{"formula": "InAlMg₄B₁₂", "sg": "Immm", "xc": "PBEsol", "volume [Å³/atom]": 9.5}